DFT results

SnMnNa2 (P6/mmm, #191)
functional: r2SCAN
net spin moment: 0.0 μB/atom

BiLa3Se3 (R3c, #161)
functional: r2SCAN+rVV10
density ρ: 7.19 g cm⁻³
E_hull (compound itself excluded from the hull): 12 meV/atom
cohesion energy: 5.38 eV/atom

I2O5 (P21)
functional: HSE06
calculated minimum direct band gap: 3.93 eV

MnMoCl6 (R-3)
functional: r2SCAN+U
average volume per atom: 23 Å³/atom